Calculated properties

- Hg2SeTe(110) (space group I-42d), 4.5 Å film: HSEsol computed band gap Eg 1.88 eV